First-principles data

Within r2SCAN+rVV10, hexagonal Er$_{3}$Si$_{5}$ (P-62m) (remark: 4f moments left out) is found to have a net magnetization of 0.00 μB per atom.

Within DFT (r2SCAN), cubic CaF$_{6}$Hf (Fm-3m) is found to have a net magnetization of 0.00 μB per atom.

tetragonal CdLa$_{2}$Sr$_{2}$Tl$_{2}$Zn (P-4m2) was studied in DFT (r2SCAN), where its net magnetization equals 0.00 μB per atom.

monoclinic FGeO$_{4}$V (P2$_{1}$/m) was studied in r2SCAN+rVV10, where its net magnetization equals 0.00 μB per atom.